DFT results

According to HSE06 hybrid DFT, InGa2Al2N5 (indium gallium aluminum nitride) (Cm) (remark: doubtful: it includes the strain energy of another functional's geometry) has an energy relative to the composition-weighted average of Ga3Al2N5 and In3Al2N5 in their Imm2 forms of 16.44 meV atom⁻¹.